DFT results

Q: What does DFT-HSE06 give for Co on Si's site in 4H-SiC (P63mc) (4H polytype, charge -2, spin 3/2, on the hexagonal site of Si, about C3v symmetry, nucleus: Si with 4 C at 1.82 to 1.91 Å, 3.07 Å from the atom with the most spin, mean of 6 alike)?
A: The atomic spin population (Voronoi partitioning) is 0.014 electrons, the net s-electron spin within the atom's projector augmented-wave sphere is 0.001 electrons and the atomic d spin population ρ$_d$ (PAW sphere) is 0.004 electrons.